Calculated properties

We ran G0W0@ωB97X-D3(BJ)//ωB97X-D3(BJ) on gaseous MoBr4 (name: molybdenum tetrabromide) (remark: not checked against measurements) and found that its IE of occupied level 1, numbered from the top with degenerate levels merged is 8.8 eV, its IE of occupied level 2, numbered from the top with degenerate levels merged is 10.7 eV, its IE of occupied level 3, numbered from the top with degenerate levels merged is 11.0 eV, its IE of occupied level 4, numbered from the top with degenerate levels merged is 11.8 eV, its IE of occupied level 5, numbered from the top with degenerate levels merged is 12.1 eV and its IE of occupied level 6, numbered from the top with degenerate levels merged is 12.8 eV.
We ran G0W0@ωB97X-D3(BJ)//ωB97X-D3(BJ) on gaseous Pd(OH)(hfac) (name: (hexafluoroacetylacetonato)(hydroxo)palladium) (remark: not checked against measurements) and found that its IE of occupied level 7, numbered from the top with degenerate levels merged is 12.7 eV, its IE of occupied level 8, numbered from the top with degenerate levels merged is 13.0 eV, its IE of occupied level 9, numbered from the top with degenerate levels merged is 15.2 eV, its IE of occupied level 10, numbered from the top with degenerate levels merged is 15.7 eV, its IE of occupied level 11, numbered from the top with degenerate levels merged is 16.3 eV and its IE of occupied level 12, numbered from the top with degenerate levels merged is 16.3 eV.
When the etch step (*O)SiF3 + HCl(g) + NH3(g) → *OH + NH3(g) + SiClF3(g) (HCl breaking the last Si-O back bond, with NH3 as the proton's relay; once the site has reacted with 2 HF) on noncrystalline SiO2 surface with 4.1 OH per 100 Å² (at the Si that starts bonded to F at 1.56, F at 1.57, F at 1.57 and O at 1.60 Å, whose 1.60 Å bond breaks, 1.45 nm² cell) is calculated with r²SCAN+rVV10 (remark: one patch of a glass that a learned potential made; one site of one small amorphous model; the surface is metastable, as it has a lower form), the zero-point vibrational energy (ZPVE) correction to the reaction energy, with reactants and products at infinite separation is 0.11 eV.
We ran r²SCAN+rVV10 on a bilayer of GaSe-type GaInSe2 (Se-Ga-In-Se from the bottom) on SnSe2 in AbC BccB stacking (sites lettered from the bottom, anions in capitals, strained to a common lattice) (remark: not checked against measurements) and found that its energy relative to AbC AbbA stacking is 2.33 meV per unit cell, its vertical separation between the closest atomic planes of neighboring layers is 3.199 angstrom, its electrostatic potential difference (vacuum above minus vacuum below) is -197.6 mV, its rigid-layer shear mode frequency is 13.8 cm⁻¹, its ω_LBM (rigid layers) is 25.4 cm⁻¹ and its electron transfer from the bottom layer to the top layer is -2.68 ×10¹² cm⁻².
We ran rev-vdW-DF2 on HCOOH adsorbed on Ir(111) precovered with 1.9 hfac per nm² (1.61 nm² cell, hfac: hexafluoroacetylacetonate) and found that its minimum bond length from adsorbed-species oxygen to surface iridium is 2.16 angstrom, its longest O-C bond length in the adsorbate is 1.30 angstrom, its d_C–H of the adsorbed species is 1.10 angstrom and its d_O–H of the adsorbed species is 1.02 angstrom.
When one W atom adsorbed on Ru(0001) containing 25 at.% W in the topmost layer is calculated with r²SCAN+rVV10 (remark: the added element's arrangement is assumed), the shortest distance to an Ru atom at the most stable adsorption site is 2.33 angstrom, the vertical distance above the outermost atom of the clean surface, at the minimum-energy site is 1.76 angstrom, the Bader charge q in the most favorable site is 0.50 e and the magnitude of the Hirshfeld atomic spin population N↑ − N↓ of the adatom at the minimum-energy site is 0.00 Bohr magnetons.
When a Ga atom (bonded to 5 O; 3.81 Å from the defect) at interstitial H (charge -1; as a hydroxyl; nearest metals Ga at 2.3 Å, Zn at 2.6 Å, Ga at 2.6 Å, In at 2.8 Å and Zn at 2.9 Å) in amorphous InGaZnO_x (In/Ga/Zn molar ratio 1/4/1) is calculated with HSE06 on r²SCAN geometries (remark: such values missed their lab check; a learned potential made the glass; metals trap two of the electrons, and in HSE06 such forms are almost never as stable as charge +1; includes a lasting rearrangement of the glass), the ⁷¹Ga quadrupole coupling constant (C_Q) is -10.5 MHz.
We ran r²SCAN-D4/SMD//B3LYP-D4 on the reaction of HCl with ScCl2(H2O)–NHSc(OH)2(H2O) (model compound for ScN) that cleaves the Sc–N linkage in aqueous solution (3 further explicit waters, etchant at 1 mol/L, its parts already together, a path on which the metal first binds the new group) (remark: this method missed its lab check; the metal has fewer neighbors than in many solids, so may react far more easily than its film; the metal may hold too few waters; ωB97M-V's barriers on metals are below measured ones; forms with a further bridge, which can be much lower, were left out) and found that its Δ‡G at 25 °C (greatest increase from the reactants or any preceding local minimum) is 53.7 kJ mol⁻¹ and its log10(k_Eyring/s⁻¹) per bond at 25 °C with 1 mol/L pre-associated etchant is 3.4.
When substitutional vanadium on the C site in zinc-blende CSi (charge +1, 2 unpaired electrons, V relaxed off the site, like an interstitial beside a vacancy, no free-carrier scattering) is calculated with r²SCAN + T-matrix and Boltzmann transport (remark: this method missed its lab check on dopants that give free carriers; the defect's scattering is probably a little low; leaves out scattering by the defect's spin or reorientation; may not be converged in the phonon mesh), the critical defect concentration for a 10% drop in κL at 300 K is 1.6e+18 cm⁻³ and the critical defect concentration for a 50% drop in κL at 300 K is 3.1e+19 cm⁻³.
When Hf in place of one Ni atom in the top plane of the ferromagnetic Ni(111) surface is calculated with r²SCAN+rVV10 on rescaled rev-vdW-DF2 geometries (remark: the same calculation in rev-vdW-DF2 missed its lab check on pure metals), the substitution energy ΔE_sub (Hf source: solid Hf, Ni sink: bulk ferromagnetic Ni) is -1.23 eV and the segregation energy ΔE_seg referenced to a like site 4.0 Å beneath the surface (negative values favour this site) is -0.45 eV.
When one Y atom on suspended single-layer 1H-MoTe2 with one O substituting for Te on the upper side is calculated with RPBE on r²SCAN+rVV10 geometries (remark: the same calculation in r2SCAN+rVV10 missed its lab check), the energy of the transition state for crossing the sheet, with the free atom as zero is -0.98 eV and the ΔETS for passing through the sheet (ref. adatom on pristine sheet) is 0.33 eV.
When the aqueous conversion of [Ti(C3H2O4)2(OH)(H2O)]⁻ (octahedral, singlet, ligand bound by 4 carboxyl O) to [Ti(C3H2O4)2(OH)]⁻ (square pyramidal, singlet, ligand bound by 4 carboxyl O) (balanced by liquid water; ligand, in any protonation state: malonate) is calculated with PBE0-D3(BJ)/SMD//B3LYP-D4 with no outer waters (remark: not checked against measurements), the standard Gibbs energy change (ΔG°, 25 °C) is 7.9 kJ mol⁻¹.
We ran r²SCAN on intermetallic PtAl2 in Fm-3m (fluorite-type structure, under a constant hydrostatic pressure of 4 GPa, in tension along [111], other stresses relaxed, stress and strain counted from the hydrostatic state) (remark: past the first instability in r2SCAN) and found that its minimum eigenvalue of the acoustic tensor at 15% tensile strain is -2.8 GPa, its minimum eigenvalue of the acoustic tensor at 17.5% tensile strain is -1.1 GPa, its minimum eigenvalue of the acoustic tensor at 20% tensile strain is -2.3 GPa and its minimum eigenvalue of the acoustic tensor at 30% tensile strain is -14.1 GPa.
We ran GGA-PBEsol on Nb diffusion along the Σ11 symmetric tilt grain boundary of fcc Rh with boundary plane (113) and tilt axis [1-10] (remark: the same calculation in r2SCAN missed its lab check) and found that its Q = E_f + Em along [1-10] (E_f = 0 if no defect must form) is 2.55 eV, its Q = E_f + Em along [33-2] (E_f = 0 if no defect must form) is 3.58 eV, its activation energy in the easiest direction minus the bulk value is -1.48 eV and its activation energy of the triple product sδD_gb minus that of bulk diffusion (easiest direction) is -1.54 eV.
When the gas-phase protolysis Al(CH3CH(CH3)O)(CH3)2 + CH3C(O)OH → Al(CH3CH(CH3)O)(CH3C(O)O)(CH3) + CH4 is calculated with PBE0-D3(BJ)//ωB97X-D3(BJ), the 298 K reaction enthalpy is -206.4 kJ mol⁻¹.
We ran HISS on N_O near the a-Al2O3/a-InGa3Zn2O8 interface (0.2 Å into the amorphous InGa3Zn2O8 from interface 1) (remark: one site in one model; the glass itself may hold the carrier; includes a wider rearrangement of the stack; the same calculation in HSE06 missed its lab check) and found that its E(+2/0) − EV, with EV of amorphous InGa3Zn2O8 is 2.84 eV.